Within PBEsol, Sn diffusion along the coincidence interface of Rh(111) with O-terminated α-quartz SiO2(0001) (matched at 13:4 surface cells, rotated by 13.9°, SiO2 strained by -1.5% and -1.5%) (remark: the same calculation in r2SCAN missed its lab check; an idealized interface; metastable, as the host can rebuild around the defect; may depend on the cell's width) is found to have a change in diffusion activation energy from bulk to boundary (direction of lowest activation energy) of -1.02 eV and an effective boundary activation energy with segregation, Qgb + E_seg, minus the bulk activation energy (lowest-Q direction) of -1.98 eV.
Si diffusion along the Σ7 (321)[-111] symmetric tilt grain boundary in fcc Rh was studied in RPBE (remark: the same calculation in r2SCAN missed its lab check; may depend on the cell's width), where its change in diffusion activation energy from bulk to boundary (direction of lowest activation energy) equals -0.68 eV and its effective boundary activation energy with segregation, Qgb + E_seg, minus the bulk activation energy (lowest-Q direction) equals -1.52 eV.
Si diffusion along the Σ7 (21-30)[0001] symmetric tilt grain boundary in hcp Ru was studied in r2SCAN (remark: this method missed its lab check; may depend on the cell's width), where its change in diffusion activation energy from bulk to boundary (direction of lowest activation energy) equals -2.40 eV and its effective boundary activation energy with segregation, Qgb + E_seg, minus the bulk activation energy (lowest-Q direction) equals -3.77 eV.
Within r2SCAN, Zn diffusion along the coincidence interface between Cu (111) and Ti (0001) (matched at 4:3 surface cells, rotated by 30°, Ti strained by -0.6% and -0.6%) (remark: this method missed its lab check; an idealized interface; may depend on the cell's width) is found to have a change in diffusion activation energy from bulk to boundary (direction of lowest activation energy) of -0.48 eV and an effective boundary activation energy with segregation, Qgb + E_seg, minus the bulk activation energy (lowest-Q direction) of -0.49 eV.